First-principles data

When CH$_{3}$C(O)CHCCH$_{2}$/RuAl(110) with mixed Al/Ru termination is calculated with optB88-vdW//rev-vdW-DF2 (remark: the same calculation in rev-vdW-DF2 missed its lab check on binding energies), the ΔG$_{ads}$ (harmonic approximation, 200 °C, 10 Pa) is -1.65 eV, the ΔG$_{ads}$ (harmonic approximation, 300 °C, 10 Pa) is -1.34 eV and the ΔG$_{ads}$ (harmonic approximation, 400 °C, 10 Pa) is -1.03 eV.

We ran PBE0-D3(BJ)/SMD//B3LYP-D4 on the H$_{2}$O$_{2}$ + HfF$_{3}$(NH$_{2}$) reaction yielding NH$_{3}$ + HfF$_{3}$(OOH) in water (undissociated molecules at 1 mol/L in pure water, no explicit solvent) (remark: checked against only a few measurements) and found that its Gibbs free energy of reaction at 25 °C is -65.5 kJ mol⁻¹.

We ran r2SCAN on HSE06 geometries on N on O's site next to Sc on Hf's site in monoclinic HfO2 (space group P21/c) (charge +1, spin 1/2, on the O site with 3 Hf at a mean 2.08 Å, about C1 symmetry, nucleus: O with 3 Hf at 2.05 to 2.11 Å, 2.72 Å from the atom with the most spin) (remark: in a test radical the isotropic part was over 25% off the all-electron value) and found that its ¹⁷O Fermi contact term is -11.0 MHz and its anisotropic ¹⁷O hyperfine coupling constant b (A∥ = a + 2b) is -5.51 MHz.

We ran HSE06//r2SCAN+rVV10 on the removal of one surface atom as H2O(g) on hydroxylated α-Al2O3(1-102), with 4.1 terminal OH and 4.1 bridging OH per nm², after adsorbing 1.6 HF per nm² (1.22 nm² cell) (remark: not checked against measurements; an upper bound; the starting surface has a lower form) and found that its removal energy at the easiest site found, with any ligands taken from the surface is 1.55 eV.

We ran harmonic transition-state theory on RPBE//rev-vdW-DF2 on the reaction MoCl4* → MoCl3* + Cl* on Mo(110) precovered with 10.7 CO per nm² (1.12 nm² cell) (remark: the saddle has no imaginary mode on a rigid slab; may be too fast, as any rise to the separated fragments isn't counted) and found that its base-10 logarithm of the reaction probability per incident gas molecule at 300 °C, if not blocked by the layer is -35.1.

We ran DFT (PBEsol) on the band of the symmetric Si-C stretch of CH bonded to three Si (mixed with the Si-P stretch of PH2 bonded to Si; one mode per cell) at the reacting site after the step PH3(g) → PH2* + H* (at the two atoms of one dimer (bare Si and bare C)) on clean Si(001)-(2×1) surface (2.4 nm² cell) (remark: not checked against measurements; the product may have lower forms; less sure, as it couples to atoms that were held; rough, from few k-points) and found that its infrared intensity per cell, sum of the two in-plane polarizations is 34 km/mol.

We ran HSE06 hybrid DFT on a Ga vacancy near the interface of SiO2 on the polar faces of Al0.25Ga0.75N (5.8 Å into the Al0.25Ga0.75N from interface 1, the metal face, (0001), of Al0.25Ga0.75N against SiO2, at a site bonded to 4 N) (remark: one site in one model; the defect moves or rebonds away from this site; not converged with the cell's size; a broken-symmetry spin state; this method missed its lab check; includes rebonding) and found that its offset ΔQ of the potential energy minima in the configuration coordinate diagram, +2/0 is 14.3 amu^½ Å.

When the aqueous cleavage of the Ge-Si bond of GeH2-Si on an edge of a ten-atom cage cut from silicon and capped with H, as on a (100) face, with Si elsewhere (a cluster model of SiGe) by water (3 further explicit waters, in pure water, direct path with no adduct) is calculated with B3LYP-D4/C-PCM (remark: this method missed its lab check; rough, as its top isn't a saddle; ωB97M-V's barriers for Ge and SiGe are far above those from measured etch rates), the ΔG(lower → upper point) at T = 25 °C using the barrier-determining pair from ωB97M-V is 192.1 kJ mol⁻¹.

We ran HSE06 on r2SCAN geometries on an O atom (bonded to 1 In and 2 Ga; 2.53 Å from the defect) at an O vacancy holding two H (charge 0; as two H on metals; the missing O was bonded to 1 In, 1 Ga and 2 Zn; nearest metals Zn at 1.9 Å, Zn at 2.0 Å, In at 2.2 Å, Ga at 2.3 Å and Ga at 3.6 Å) in amorphous In-Ga-Zn-O (In:Ga:Zn = 1:4:1) (remark: such values missed their lab check; a learned potential made the glass; includes a lasting rearrangement of the glass) and found that its oxygen-17 quadrupolar coupling C_Q is 5.00 MHz.

When SiH$_{3}$CH$_{3}$* → SiH$_{2}$CH$_{3}$* + H* on Si-terminated IrSi(011) (b < a < c) with 5.1 F nm⁻² preadsorbed (1.57 nm² cell) is calculated with rev-vdW-DF2, the length of the breaking Si-H bond in the transition state is 1.71 angstrom, the abs(ν$_{imag}$) at the TS, rigid slab is 71 1/cm, the total net Bader charge of the adsorbed species in the TS geometry is 0.28 e and the ZPE difference between transition state and initial state is 0.00 eV.

We ran r2SCAN meta-GGA on an O atom (bonded to 1 In and 3 Zn; 3.29 Å from the defect) at an O vacancy with one H 2.0 Å away (charge -1; as H on metal; the missing O was bonded to 1 In and 3 Zn; the metals nearest to the vacant site are In at 1.6 Å, Zn at 1.9 Å, Zn at 2.1 Å, Zn at 2.6 Å and Zn at 3.3 Å) in non-crystalline In-Zn oxide of metal composition In:Zn = 1:1 (remark: such values missed their lab check; a learned potential made the glass; it may ionize in a larger cell; metals trap two of the electrons, and in HSE06 such forms are almost never as stable as charge +1) and found that its oxygen-17 quadrupolar coupling C_Q is 2.92 MHz and its asymmetry η$_{Q}$ of the quadrupole coupling tensor is 0.22.

When Sc$_{\mathrm{Cd}}$ in wurtzite cadmium sulfide (in the growth that favours it most, with chemical potentials relative to the elements of -3.26 eV for Sc and 0 eV for Cd) is calculated with r2SCAN+rVV10 with HSE06 band edges + a hydrogenic model with r2SCAN's band mass (remark: not checked against measurements), the defect formation energy at the valence band maximum (q = 0) is 1.23 eV.

We ran transition-state theory with Eckart tunneling on r2SCAN-D4//ωB97X-D3(BJ) on SiH$_{3}$N(CH$_{3}$)$_{2}$ + TiCl$_{4}$ → SiH$_{2}$ClN(CH$_{3}$)$_{2}$ + TiHCl$_{3}$ (gas-phase ligand exchange) (remark: not checked against measurements) and found that its base-10 logarithm of the limiting high-pressure rate constant k$_{∞}$ in cm³ molecule⁻¹ s⁻¹ at 100 °C is -23.8, its base-10 logarithm of the limiting high-pressure rate constant k$_{∞}$ in cm³ molecule⁻¹ s⁻¹ at 200 °C is -22.2, its base-10 logarithm of the limiting high-pressure rate constant k$_{∞}$ in cm³ molecule⁻¹ s⁻¹ at 300 °C is -21.1 and its base-10 logarithm of the limiting high-pressure rate constant k$_{∞}$ in cm³ molecule⁻¹ s⁻¹ at 400 °C is -20.3.

We ran r2SCAN meta-GGA on vacancy-mediated Pt diffusion in zirconium diboride (space group P6/mmm) (on Zr's site, paired with a vacancy of Zr) and found that its Q$_{Bader}$(Pt), lowest-energy state is -0.35 e, its magnetic moment of Pt in the lowest-energy state is 0 Bohr magnetons, its relaxation volume in the lowest-energy state is -3.5 Å3, its shortest Pt-B distance in the lowest-energy state is 2.21 angstrom and its shortest Pt-Zr distance in the lowest-energy state is 2.84 angstrom.

When an F atom (bonded to 3 Pd of the surface; one of 2 alike) of reacted F2 (split into 2 × F (on Pd)) on bare Pd(111) (coverage 0.95 per nm²) is calculated with PBEsol ΔSCF on r2SCAN+rVV10 geometries (remark: its lab check passed, but had no case like this; other products may be lower), the F 1s core-level binding energy relative to E$_{F}$ (calibrated against one experimental peak) is 682.14 eV.

When an ordered monolayer of the phosphonic acid C8H19O3P (R-PO(OH)2 → RPO3H* + H*, R = octyl, H* on a surface anion) on bare RuO$_{2}$(110) surface is calculated with BEEF-vdW on rev-vdW-DF2 geometries (remark: not checked against measurements; r2SCAN+rVV10's magnetism here may be an artefact; a small difference, which magnifies errors; at one density or more, not every molecule is bonded to the surface; at one density or more, protons moved, so the layer isn't quite the equation's product; at one density or more, without spin, though the layer may be magnetic), the differential reaction energy per molecule from 3.40 to 5.10 molecules/nm² (negative = favorable) is -1.2 eV.

When the elementary step WOF$_{4}$* → WF$_{4}$* + O* on the Si termination of tetragonal WSi$_{2}$(112) at 18.5 nm⁻² W precoverage (1.24 nm² cell) is calculated with RPBE//rev-vdW-DF2 (remark: the barrier may be too high, as the path starts above the reactants' lowest state; the surface itself rearranges; the layer is metastable; it binds differently on the clean surface; the clean surface's value is doubtful; further bonds break past the saddle), the change in transition-state energy from the clean surface, with both energies relative to the gas is -5.04 eV.

We ran r2SCAN meta-GGA on an O atom (bonded to 2 In and 1 Ga; 3.01 Å from the defect) at an O vacancy with one H 2.6 Å away (charge -1; as H on metal; the missing O was bonded to 3 In; the metals nearest to the vacant site are In at 1.6 Å, In at 2.2 Å, In at 2.5 Å, In at 2.8 Å and Ga at 3.0 Å) in non-crystalline In-Ga oxide of metal composition In:Ga = 3:1 (remark: such values missed their lab check; a learned potential made the glass; it may ionize in a larger cell; metals trap two of the electrons, and in HSE06 such forms are almost never as stable as charge +1) and found that its oxygen-17 quadrupolar coupling C_Q is 4.58 MHz and its asymmetry η$_{Q}$ of the quadrupole coupling tensor is 0.42.

When the etch step (*N)Si(OH)3 + H2O(g) + H2O(g) → *NH + H2O(g) + Si(OH)4(g) (H2O breaking the last Si-N back bond, with a second H2O as the proton's relay; once the site has reacted with 2 H2O; the site also has a dative bond to *NH2) on β-Si$_{3}$N$_{4}$(10$\bar{1}$0) (NH$_{2}$: 4.5 nm⁻², NH: 4.5 nm⁻²) (1.32 nm² cell) is calculated with transition-state theory on r2SCAN+rVV10 (remark: this method missed its lab check on barriers; a barrierless path may exist; a higher saddle may lie on the way; a lower path may exist), the log₁₀[k(25 °C)/s⁻¹] for reaction from the adsorbed complex is -4.6, the log₁₀[k(250 °C)/s⁻¹] for reaction from the adsorbed complex is 2.7 and the log₁₀[k(600 °C)/s⁻¹] for reaction from the adsorbed complex is 6.5.

We ran LC-ωPBE-D3(BJ)/SMD//B3LYP-D4 with no outer waters on the aqueous conversion of [Ca(C3H3O4)(H2O)6]⁺ (dodecahedral, singlet, ligand bound by 2 carboxyl O, protonated at carboxyl O) to [Ca(C3H3O4)(H2O)5]⁺ (pentagonal bipyramidal, singlet, ligand bound by 2 carboxyl O, protonated at carboxyl O) (balanced by liquid water; ligand, in any protonation state: malonate) (remark: not checked against measurements) and found that its standard-state Gibbs free energy change (25 °C) is 6.6 kJ mol⁻¹.

When the V_N–F complex in Al1 N1 Ti2 (space group P6$_{3}$/mmc) is calculated with r2SCAN meta-GGA (remark: not checked against measurements), the log10 of the vacancy concentration per host atom required to trap 50% of the F at 100 °C is -15.4, the log10 of the vacancy concentration per host atom required to trap 50% of the F at 400 °C is -8.7 and the log10 of the vacancy concentration per host atom required to trap 50% of the F at 800 °C is -5.6.

We ran r2SCAN ΔSCF on r2SCAN+rVV10 geometries on a C atom (bonded to 3 H and C; one of 4 alike) of intact adsorbed Zr(NEtMe)4 on adsorbate-free Ir (111) facet (coverage 0.63 per nm²) (remark: not checked against measurements; a charge-transfer final state, so the main line may lie higher) and found that its core-level C 1s binding-energy shift (relative to C bonded to 3 H and C in gaseous Zr(NEtMe)4, after adding the adsorbate-free surface's work function) is 0.06 eV and its final-state (screening) part of the C 1s shift (relative to C bonded to 3 H and C in gaseous Zr(NEtMe)4, after adding the adsorbate-free surface's work function) is -1.60 eV.

When the reaction 6 Al(C2H5)3(g) + 1/2 [ScI3]2(g) → Al3Sc(s) + 3 Al(C2H5)2I(g) + 6 C2H4(g) + 6 C2H6(g) is calculated with CCSD(T) with measured sublimation enthalpies and rev-vdW-DF2's formation energy of the solid, the Δ$_{r}$H(298 K) is 0.25 eV.

When an orthorhombic (Pca2_1) Hf$_{0.5}$Zr$_{0.5}$O$_{2}$(001) ferroelectric capacitor with Ti-terminated TiN(111) electrodes at zero bias (8 cation planes thick, ordered alloy, rock-salt TiN strained to fit the film, single domain, polarization counted from cubic fluorite, with Ge in place of all the outermost cations at its top interface) is calculated with RPBE on r2SCAN+rVV10 geometries (remark: not checked against measurements; an interface reacted), the Φ$_{Bn}$(P↑) − Φ$_{Bn}$(P↓), averaged over both interfaces is -0.03 eV and the excess energy of the P↑ state over the P↓ state is -1.21 J/m².

When gaseous 1,3-C4F6 (name: hexafluoro-1,3-butadiene) is calculated with G0W0@ωB97X-D3(BJ)//ωB97X-D3(BJ) (remark: not checked against measurements), the binding energy of occupied level 11, counted from the highest, with levels of like energy grouped is 20.6 eV, the binding energy of occupied level 12, counted from the highest, with levels of like energy grouped is 21.0 eV, the binding energy of occupied level 13, counted from the highest, with levels of like energy grouped is 22.0 eV, the binding energy of occupied level 14, counted from the highest, with levels of like energy grouped is 22.9 eV, the binding energy of occupied level 15, counted from the highest, with levels of like energy grouped is 25.6 eV and the binding energy of occupied level 16, counted from the highest, with levels of like energy grouped is 27.2 eV.

We ran HSE06 hybrid DFT on Al on Y's site next to N on O's site in cubic Y2O3 (space group Ia-3) (charge 0, spin 1/2, on the Y site with 6 O at a mean 2.28 Å, about C1 symmetry, nucleus: N with 1 Al at 1.95 Å and 3 Y at 2.46 to 2.56 Å, part of the defect and with the most spin) and found that its isotropic part of the nitrogen-14 hyperfine tensor is 18.9 MHz, its nitrogen-14 anisotropic hyperfine parameter (A∥ − a)/2 is 36.9 MHz, its quadrupolar coupling constant C$_{Q}$ for nitrogen-14 is 5.89 MHz, its asymmetry of the EFG tensor is 0.27, its Voronoi atomic spin population ρ is 0.875 electrons and its site-projected net spin of s character (PAW sphere) is 0.018 electrons.

When an O atom (bonded to 1 Ga and 3 Zn; 3.89 Å from the defect) at an O vacancy (charge +2; the missing O was bonded to 2 Ga and 1 Zn; nearest metals Ga at 2.0 Å, Ga at 2.1 Å, Zn at 2.5 Å, Ga at 3.3 Å and Ga at 3.4 Å) in non-crystalline Ga-Zn oxide of metal composition Ga:Zn = 1:1 is calculated with r2SCAN meta-GGA (remark: such values missed their lab check; a learned potential made the glass; the sign means little, as η is near 1), the oxygen-17 quadrupolar coupling C_Q is -2.80 MHz and the asymmetry η$_{Q}$ of the quadrupole coupling tensor is 1.

When the reaction AlCpCl* → Al(Cp)* + Cl* on Al-terminated NiAl(100) is calculated with harmonic transition-state theory on rev-vdW-DF2 (remark: this method missed its lab check on barriers; an adsorbate's ring lies on the surface, and has nearly left its metal), the decadic logarithm of the forward rate coefficient in s⁻¹ at 200 °C is 8.6, the decadic logarithm of the forward rate coefficient in s⁻¹ at 300 °C is 9.3, the decadic logarithm of the forward rate coefficient in s⁻¹ at 400 °C is 9.9 and the log10 of the backward rate constant in site⁻¹ s⁻¹ at 300 °C and unit coverages is 8.0.

When a nearest-neighbor B$_{\mathrm{Al}}$–Mg$_{\mathrm{Al}}$ pair in aluminum nitride (charge -1) is calculated with r2SCAN meta-GGA (remark: such values missed their lab check), the initial-state ΔBE(N 1s) vs. defect-free crystal (single atom at r = 3.4 Å from defect center) is -1.11 eV and the initial-state ΔBE(N 1s) vs. defect-free crystal (single atom at r = 3.5 Å from defect center) is -0.61 eV.

We ran RPBE on r2SCAN+rVV10 geometries on a wurtzite Ga$_{0.67}$Sc$_{0.33}$N(0001) film sandwiched between Si-terminated CoSi$_{2}$(111) electrodes under short-circuit conditions (8 cation planes thick, ordered alloy with zigzag chains of the rarer cation, fluorite-type CoSi2 strained to fit the film, abrupt single-domain model) (remark: the same calculation in HSE06 missed its lab check) and found that its electron injection barrier at the electrode from which the polarization points away is 0.76 eV, its n-type SBH (polarization into the interface) is 1.34 eV, its p-type SBH (polarization away from the interface) is 2.44 eV and its hole barrier height for polarization directed toward the interface is 1.85 eV.

When Li$_{\mathrm{i}}$ in 2H-molybdenum diselenide (space group P6$_{3}$/mmc) is calculated with r2SCAN+rVV10, the QTAIM charge of the Li atom with the defect in the +1 charge state is 0.89 e.

When Ag$_{\mathrm{Hf}}$ in ordered Hf$_{0.5}$Zr$_{0.5}$O$_{2}$ (space group Pc) (net spin 1 μB at charge -2 and 0 μB at charge -3) is calculated with r2SCAN meta-GGA (remark: such barriers missed their lab check, and real ones can be far lower), the classical barrier for electron capture at charge state -2 (configuration-coordinate diagram) is 0.49 eV and the E$_{b}$ (Marcus), electron capture, q = -2 is 0.49 eV.